{"compound": "Ga2SSeTe", "space_group": "Cm", "system": "(010) surface, 9.7 Å film", "method": "DFT (r2SCAN)", "electron affinity χ [eV]": 3.7}
{"compound": "monoclinic ordered InSe₀.₇₅S₀.₂₅", "space_group": "Pm", "system": "freestanding sheet, 2L", "method": "HSE06+D3", "remark": "doubtful", "electron affinity χ [eV]": 4.4}
{"compound": "monoclinic LaAuS₂", "space_group": "C2/m", "system": "(010) face, 9.2 Å thin film", "method": "DFT (PBEsol)", "electron affinity χ [eV]": 3.7}
{"compound": "Mo2S3Te", "space_group": "C2/m", "system": "sheet, 3 layers", "method": "HSE12s", "remark": "doubtful", "electron affinity χ [eV]": 3.7}